First-principles data

Formula	Symmetry	System	Theory	Volume [A^3/atom]
InGa2Al2As5	R3m	-	r²SCAN	24
InGa2N3	I-4m2	+1.5% uniaxial strain along [001]	r²SCAN	13
K2HSCl	P2_1/m, monoclinic	-	DFT-LDA	24
NbTaCr	Imma	-	r2SCAN+rVV10	16